According to B3LYP-D4/C-PCM with no outer waters, the aqueous [Fe(C5H7O2)(H2O)4]²⁺ ion (octahedral, sextet, ligand bound by 2 carbonyl O; ligand, in any protonation state: acetylacetonate) has a shortest bond length from Fe to the ligand's carbonyl O of 1.928 Å, a longest bond length from Fe to the ligand's carbonyl O of 1.950 Å, a length of the shortest Fe–OH₂ bond of 2.088 angstrom and a longest Fe–O(H2O) bond of 2.105 angstrom.